Computed values

| Crystal | Symmetry | Method | Remark | Direction-averaged hole mass mh (harmonic mean) [m₀] |
|---|---|---|---|---|
| BaSrSnTiO6 | F-43m | PBE | doubtful | 1.157 |